Simulation summary

Calculations on Sn2AsTe (space group R3m) with r2SCAN+rVV10 yield an energy of formation of -0.14 eV per atom.
With r²SCAN, we obtain for a (20-3) slab of Zn5Pt2Sr5 (space group C2/m) a work function of 2.83 eV.